Calculated properties

Calculations on silicon dangling bond backed by one germanium, one oxygen and one silicon atom near the interface of HfO2/SiO2 on Si0.75Ge0.25(001) strained to the silicon lattice (0.6 Å into the Si0.75Ge0.25 from interface 1, the upper (001) face of Si0.75Ge0.25 against SiO2, total charge 0, reaction: Si-H → bare Si + H on a nearby anion) with RPBE + transition-state theory with a kT/h prefactor (remark: one path at one site in one model; the same calculation in HSE06 missed its lab check) yield an order of magnitude, log10(k/s⁻¹), of the forward rate with zero-point vibrational energy correction at 125 °C of -26.9 and an order of magnitude, log10(k/s⁻¹), of the forward rate with zero-point vibrational energy correction at 400 °C of -10.4.
Calculations on a C dangling bond (three Si back bonds) near the interface of SiO2 with the polar faces of 4H-SiC (0.8 Å into the 4H-SiC from interface 2, the C face, (000-1), of 4H-SiC against SiO2, total charge 0, reaction: C• + HF → C-F + H) with r²SCAN+rVV10 + transition-state theory with a kT/h prefactor (remark: one path at one site in one model; not checked against measurements) yield an order of magnitude, log10(k/s⁻¹), of the forward rate with zero-point vibrational energy correction at 125 °C of -23.5, an order of magnitude, log10(k/s⁻¹), of the forward rate with zero-point vibrational energy correction at 400 °C of -8.4, a log10 k_r (s⁻¹, ZPE-corrected, T = 125 °C) of 5.1 and a log10 k_r (s⁻¹, ZPE-corrected, T = 400 °C) of 8.5.
With r²SCAN+rVV10 + transition-state theory with a kT/h prefactor, we obtain for V_O near the a-SiO2/a-InGaZnO4 interface (5.5 Å into the amorphous SiO2 from interface 1, total charge 0, reaction: Si-Si + H2 → Si-H + H-Si) (remark: one path at one site in one model; may include a change elsewhere in the stack; not checked against measurements) an order of magnitude, log10(k/s⁻¹), of the forward rate with zero-point vibrational energy correction at 125 °C of -15.9, an order of magnitude, log10(k/s⁻¹), of the forward rate with zero-point vibrational energy correction at 400 °C of -3.9, a log10 k_r (s⁻¹, ZPE-corrected, T = 125 °C) of -19.4 and a log10 k_r (s⁻¹, ZPE-corrected, T = 400 °C) of -6.0.
With HISS + transition-state theory with a kT/h prefactor, we obtain for an O vacancy near the interface of amorphous HfO2 on amorphous In3GaZn2O8 (2.9 Å into the amorphous In3GaZn2O8 from interface 1, total charge +2, reaction: H in the O vacancy + H on a nearby anion → the vacancy + H2) (remark: one path at one site in one model; not checked against measurements) an order of magnitude, log10(k/s⁻¹), of the forward rate with zero-point vibrational energy correction at 125 °C of 3.0, an order of magnitude, log10(k/s⁻¹), of the forward rate with zero-point vibrational energy correction at 400 °C of 7.3, a log10 k_r (s⁻¹, ZPE-corrected, T = 125 °C) of 6.7 and a log10 k_r (s⁻¹, ZPE-corrected, T = 400 °C) of 9.5.
With RPBE + transition-state theory with a kT/h prefactor, we obtain for regular homopolar Si-Si bond near the SiO2/Si(001) interface (0.2 Å into the amorphous SiO2 from interface 2, total charge 0, reaction: Si-Si + HF → Si-F + H-Si) (remark: one path at one site in one model; not checked against measurements) an order of magnitude, log10(k/s⁻¹), of the forward rate with zero-point vibrational energy correction at 125 °C of 4.9, an order of magnitude, log10(k/s⁻¹), of the forward rate with zero-point vibrational energy correction at 400 °C of 8.4, a log10 k_r (s⁻¹, ZPE-corrected, T = 125 °C) of -9.9 and a log10 k_r (s⁻¹, ZPE-corrected, T = 400 °C) of -0.4.
Calculations on near-interface V_O, SiO2 on Si-strained Si0.75Ge0.25(001) (0.9 Å into the Si0.75Ge0.25 from interface 1, total charge +1, reaction: Si-H-Si → Si-Si + H on a nearby anion) with HISS + transition-state theory with a kT/h prefactor (remark: one path at one site in one model; not checked against measurements) yield an order of magnitude, log10(k/s⁻¹), of the forward rate with zero-point vibrational energy correction at 125 °C of -11.5, an order of magnitude, log10(k/s⁻¹), of the forward rate with zero-point vibrational energy correction at 400 °C of -1.3, a log10 k_r (s⁻¹, ZPE-corrected, T = 125 °C) of 0.8 and a log10 k_r (s⁻¹, ZPE-corrected, T = 400 °C) of 6.0.
Calculations on V_O near the a-HfO2/a-SiO2 interface (5.5 Å into the amorphous HfO2 from interface 1, total charge +2, reaction: H in the O vacancy + H on a nearby anion → the vacancy + H2) with r²SCAN + transition-state theory with a kT/h prefactor (remark: one path at one site in one model; not checked against measurements) yield an order of magnitude, log10(k/s⁻¹), of the forward rate with zero-point vibrational energy correction at 125 °C of 2.4 and an order of magnitude, log10(k/s⁻¹), of the forward rate with zero-point vibrational energy correction at 400 °C of 6.9.
Calculations on regular homopolar Si-Si bond near the Si4O5N2/Si(001) interface (1.0 Å into the Si from interface 1, total charge 0, reaction: Si-Si + H2 → Si-H + H-Si) with HSE06 + transition-state theory with a kT/h prefactor (remark: one path at one site in one model; not checked against measurements) yield an order of magnitude, log10(k/s⁻¹), of the forward rate with zero-point vibrational energy correction at 125 °C of -15.2, an order of magnitude, log10(k/s⁻¹), of the forward rate with zero-point vibrational energy correction at 400 °C of -3.5, a log10 k_r (s⁻¹, ZPE-corrected, T = 125 °C) of -7.8 and a log10 k_r (s⁻¹, ZPE-corrected, T = 400 °C) of 0.9.
With r²SCAN + transition-state theory with a kT/h prefactor, we obtain for an As dangling bond (backed by one Al, one Ga and one In) near the interface of Al2O3 on As-terminated In0.5Ga0.5As(001) (1.0 Å into the In0.5Ga0.5As from interface 2, the lower As-terminated (001) face of In0.5Ga0.5As against Al2O3, total charge 0, reaction: As-H → bare As + H in a nearby bond) (remark: one path at one site in one model; the bonds that change differ from those named; not checked against measurements) an order of magnitude, log10(k/s⁻¹), of the forward rate with zero-point vibrational energy correction at 125 °C of -2.6 and an order of magnitude, log10(k/s⁻¹), of the forward rate with zero-point vibrational energy correction at 400 °C of 4.0.
Calculations on an O vacancy near the interface of La-doped HfO2/SiO2 on Si(001) (4.8 Å into the amorphous HfO2 from interface 2, the first interface of SiO2 with HfO2, total charge +1, reaction: H in the O vacancy → the vacancy + H on a nearby anion) with HISS + transition-state theory with a kT/h prefactor (remark: one path at one site in one model; not checked against measurements) yield an order of magnitude, log10(k/s⁻¹), of the forward rate with zero-point vibrational energy correction at 125 °C of -24.5 and an order of magnitude, log10(k/s⁻¹), of the forward rate with zero-point vibrational energy correction at 400 °C of -9.0.
Calculations on V_O near the a-HfO2/a-InGa3Zn2O8 interface (1.0 Å into the amorphous HfO2 from interface 1, total charge +1, reaction: H in the O vacancy → the vacancy + H on a nearby anion) with HISS + transition-state theory with a kT/h prefactor (remark: one path at one site in one model; not checked against measurements) yield an order of magnitude, log10(k/s⁻¹), of the forward rate with zero-point vibrational energy correction at 125 °C of -20.4 and an order of magnitude, log10(k/s⁻¹), of the forward rate with zero-point vibrational energy correction at 400 °C of -6.5.
With HISS + transition-state theory with a kT/h prefactor, we obtain for near-interface Si dangling bond (back bonds: 2 N, 1 O) in Si2N2O on Si(001) (3.4 Å into the amorphous Si2N2O from interface 2, total charge 0, reaction: Si-H + HF → Si-F + H2) (remark: one path at one site in one model; the reactants have a lower arrangement; not checked against measurements) an order of magnitude, log10(k/s⁻¹), of the forward rate with zero-point vibrational energy correction at 125 °C of -6.3 and an order of magnitude, log10(k/s⁻¹), of the forward rate with zero-point vibrational energy correction at 400 °C of 1.8.
Calculations on an N dangling bond (backed by three Ga) near the interface of Al2O3 on GaN(0001) (1.1 Å into the GaN from interface 2, the N face, (000-1), of GaN against Al2O3, total charge 0, reaction: N-H + H′2 → N-H′ + HH′) with HISS + transition-state theory with a kT/h prefactor (remark: one path at one site in one model; not checked against measurements) yield an order of magnitude, log10(k/s⁻¹), of the forward rate with zero-point vibrational energy correction at 125 °C of -11.7, an order of magnitude, log10(k/s⁻¹), of the forward rate with zero-point vibrational energy correction at 400 °C of -1.4, a log10 k_r (s⁻¹, ZPE-corrected, T = 125 °C) of -11.7 and a log10 k_r (s⁻¹, ZPE-corrected, T = 400 °C) of -1.4.
Calculations on an O vacancy near the interface between amorphous Al2O3 and bixbyite In2O3(001), Al2O3 on top (2.5 Å into the bixbyite In2O3 from interface 2, total charge +1, reaction: H in the O vacancy → the vacancy + H on a nearby anion) with HSE06 + transition-state theory with a kT/h prefactor (remark: one path at one site in one model; not checked against measurements) yield an order of magnitude, log10(k/s⁻¹), of the forward rate with zero-point vibrational energy correction at 125 °C of -8.9 and an order of magnitude, log10(k/s⁻¹), of the forward rate with zero-point vibrational energy correction at 400 °C of 0.2.
Calculations on a near-interface N dangling bond with two Si back bonds for Si3N4 on polar-oriented Al0.25Ga0.75N (2.7 Å into the amorphous Si3N4 from interface 1, the metal face, (0001), of Al0.25Ga0.75N against Si3N4, total charge 0, reaction: N-H → bare N + H on a nearby anion) with HSE06 + transition-state theory with a kT/h prefactor (remark: one path at one site in one model; not checked against measurements) yield an order of magnitude, log10(k/s⁻¹), of the forward rate with zero-point vibrational energy correction at 125 °C of 1.8 and an order of magnitude, log10(k/s⁻¹), of the forward rate with zero-point vibrational energy correction at 400 °C of 6.6.
With LC-ωPBE + transition-state theory with a kT/h prefactor, we obtain for a germanium dangling bond back-bonded to three germanium atoms near the interface of GeO2 with Ge(001) (model #2) (2.3 Å into the Ge from interface 1, total charge 0, reaction: Ge• + H2 → Ge-H + H) (remark: one path at one site in one model; the released atom ends up bonded, not free; not checked against measurements) an order of magnitude, log10(k/s⁻¹), of the forward rate with zero-point vibrational energy correction at 125 °C of -2.1 and an order of magnitude, log10(k/s⁻¹), of the forward rate with zero-point vibrational energy correction at 400 °C of 4.2.
Calculations on an O vacancy near the interface of amorphous HfO2 on single-layer MoS2 (6.1 Å into the amorphous HfO2 from interface 1, total charge +1, reaction: H in the O vacancy → the vacancy + H on a nearby anion) with r²SCAN+rVV10 + transition-state theory with a kT/h prefactor (remark: one path at one site in one model; not checked against measurements) yield an order of magnitude, log10(k/s⁻¹), of the forward rate with zero-point vibrational energy correction at 125 °C of -21.7 and an order of magnitude, log10(k/s⁻¹), of the forward rate with zero-point vibrational energy correction at 400 °C of -7.3.
Calculations on an O3≡Si• dangling bond near the SiO2/Si0.5Ge0.5(001) interface, with the Si0.5Ge0.5 pseudomorphically strained to Si (3.6 Å into the amorphous SiO2 from interface 2, total charge 0, reaction: Si• + H2 → Si-H + H) with r²SCAN + transition-state theory with a kT/h prefactor (remark: one path at one site in one model; the same calculation in HSE06 missed its lab check) yield an order of magnitude, log10(k/s⁻¹), of the forward rate with zero-point vibrational energy correction at 125 °C of 8.6 and an order of magnitude, log10(k/s⁻¹), of the forward rate with zero-point vibrational energy correction at 400 °C of 10.6.
With HISS + transition-state theory with a kT/h prefactor, we obtain for regular O site near the interface between amorphous InGaZn4O7 and amorphous HfO2 on top of it (1.8 Å into the amorphous HfO2 from interface 2, total charge +1, reaction: O-H → H on another O, sought towards the channel's middle) (remark: one path at one site in one model; not checked against measurements) an order of magnitude, log10(k/s⁻¹), of the forward rate with zero-point vibrational energy correction at 125 °C of 3.6 and an order of magnitude, log10(k/s⁻¹), of the forward rate with zero-point vibrational energy correction at 400 °C of 7.6.
Calculations on a threefold-coordinated N with a dangling bond (bonded to three Ga) near SiO2/Al0.25Ga0.75N interfaces on polar Al0.25Ga0.75N faces (0.9 Å into the Al0.25Ga0.75N from interface 2, the N face, (000-1), of Al0.25Ga0.75N against SiO2, total charge 0, reaction: N• + H2 → N-H + H) with HISS + transition-state theory with a kT/h prefactor (remark: one path at one site in one model; a route with other bond changes is lower; a higher saddle may be missing; not checked against measurements) yield an order of magnitude, log10(k/s⁻¹), of the forward rate with zero-point vibrational energy correction at 125 °C of -1.2, an order of magnitude, log10(k/s⁻¹), of the forward rate with zero-point vibrational energy correction at 400 °C of 4.8, a log10 k_r (s⁻¹, ZPE-corrected, T = 125 °C) of -6.6 and a log10 k_r (s⁻¹, ZPE-corrected, T = 400 °C) of 1.6.
Calculations on a regular Si-Si bond near the interface of SiO2 on relaxed Si0.25Ge0.75(001) (0.7 Å into the Si0.25Ge0.75 from interface 2, total charge +1, reaction: Si-H-Si → Si-Si + H on a nearby anion) with r²SCAN + transition-state theory with a kT/h prefactor (remark: one path at one site in one model; not checked against measurements) yield an order of magnitude, log10(k/s⁻¹), of the forward rate with zero-point vibrational energy correction at 125 °C of -10.2 and an order of magnitude, log10(k/s⁻¹), of the forward rate with zero-point vibrational energy correction at 400 °C of -0.5.
With r²SCAN+rVV10 + transition-state theory with a kT/h prefactor, we obtain for a regular Ga-O bond near the interface of amorphous HfO2 on amorphous InGaZnO4 (1.4 Å into the amorphous InGaZnO4 from interface 2, total charge 0, reaction: among the atoms of Ga-O + H2, a step that breaks Ga-O and H-H and forms Ga-O, In-H, Zn-O and O-H) (remark: one path at one site in one model; a more direct path may be much lower; not checked against measurements) an order of magnitude, log10(k/s⁻¹), of the forward rate with zero-point vibrational energy correction at 125 °C of 2.6, an order of magnitude, log10(k/s⁻¹), of the forward rate with zero-point vibrational energy correction at 400 °C of 7.0, a log10 k_r (s⁻¹, ZPE-corrected, T = 125 °C) of 1.7 and a log10 k_r (s⁻¹, ZPE-corrected, T = 400 °C) of 6.5.
With HSE06 + transition-state theory with a kT/h prefactor, we obtain for regular O site near the interface between amorphous In2O3 and amorphous HfO2 on top of it (1.6 Å into the amorphous In2O3 from interface 2, total charge +1, reaction: O-H → H on another O, sought towards the channel's middle) (remark: one path at one site in one model; the reactants have a lower arrangement; not checked against measurements) an order of magnitude, log10(k/s⁻¹), of the forward rate with zero-point vibrational energy correction at 125 °C of 9.5 and an order of magnitude, log10(k/s⁻¹), of the forward rate with zero-point vibrational energy correction at 400 °C of 11.1.
Calculations on a regular In-O bond near the interface of amorphous Al2O3 on amorphous InGaZn4O7 (2.0 Å into the amorphous InGaZn4O7 from interface 2, total charge 0, reaction: In-O + H2 → In-H + H-O) with r²SCAN+rVV10 + transition-state theory with a kT/h prefactor (remark: one path at one site in one model; not checked against measurements) yield an order of magnitude, log10(k/s⁻¹), of the forward rate with zero-point vibrational energy correction at 125 °C of 2.9, an order of magnitude, log10(k/s⁻¹), of the forward rate with zero-point vibrational energy correction at 400 °C of 7.2, a log10 k_r (s⁻¹, ZPE-corrected, T = 125 °C) of 8.2 and a log10 k_r (s⁻¹, ZPE-corrected, T = 400 °C) of 10.4.
With r²SCAN + transition-state theory with a kT/h prefactor, we obtain for a near-interface As dangling bond with two As-Ga back bonds in Al2O3/As-terminated GaAs(001) (0.7 Å into the GaAs from interface 1, the upper As-terminated (001) face of GaAs against Al2O3, total charge 0, reaction: among the atoms of As• + H2O, a step that breaks O-H and forms As-H and Al-O) (remark: one path at one site in one model; a more direct path may be much lower; the reactants have a lower arrangement; not checked against measurements) an order of magnitude, log10(k/s⁻¹), of the forward rate with zero-point vibrational energy correction at 125 °C of 10.5 and an order of magnitude, log10(k/s⁻¹), of the forward rate with zero-point vibrational energy correction at 400 °C of 11.7.
With HSE06 + transition-state theory with a kT/h prefactor, we obtain for a gallium dangling bond back-bonded to three nitrogen atoms near the interface of SiO2 on polar GaN faces (0.7 Å into the GaN from interface 1, the Ga face, (0001), of GaN against SiO2, total charge +1, reaction: Ga-H + H on an anion → bare Ga + H2) (remark: one path at one site in one model; an end point may not be fully relaxed; not checked against measurements) an order of magnitude, log10(k/s⁻¹), of the forward rate with zero-point vibrational energy correction at 125 °C of 7.0 and an order of magnitude, log10(k/s⁻¹), of the forward rate with zero-point vibrational energy correction at 400 °C of 9.7.
With r²SCAN + transition-state theory with a kT/h prefactor, we obtain for an O vacancy near the interface of amorphous Al2O3 on amorphous InGaZnO4 (5.1 Å into the amorphous Al2O3 from interface 2, total charge +2, reaction: H in the O vacancy + H on a nearby anion → the vacancy + H2) (remark: one path at one site in one model; not checked against measurements) an order of magnitude, log10(k/s⁻¹), of the forward rate with zero-point vibrational energy correction at 125 °C of 2.1 and an order of magnitude, log10(k/s⁻¹), of the forward rate with zero-point vibrational energy correction at 400 °C of 6.8.